{"formula": "Sn2Ge2S3Se5", "case": "free-standing 2D crystal", "xc": "PBEsol+D3(BJ)", "remark": "doubtful", "CBM depth below vacuum [eV]": 5.71}